Computed values

## wurtzite AlN, Y-vacancy pair (Y_Al–v_Al), charge -1, spin 1, about Cs symmetry, nucleus: Al with 4 N at 1.87 to 1.89 Å, 1.88 Å from the atom with the most spin, mean of 2 alike
r2SCAN on HSE06 geometries results
remark: the sign means little, as η is near 1
quadrupole coupling eQVzz/h of ²⁷Al: 2.97 MHz

## α-Al2O3, Ga-Zr pair (Ga_Al–Zr_Al), charge 0, spin 1/2, about C1 symmetry, nucleus: Al with 6 O at 1.82 to 1.98 Å, 3.64 Å from the atom with the most spin
HSE06 results
remark: this charge is never the stable one
quadrupole coupling eQVzz/h of ²⁷Al: -3.32 MHz
field-gradient asymmetry η: 0.87
net spin on the atom (in its Voronoi cell): 0.003 electrons
net s spin on the atom (in its PAW sphere): 0.002 electrons
net p spin on the atom (in its PAW sphere): 0.001 electrons
net d spin on the atom (in its PAW sphere): 0.001 electrons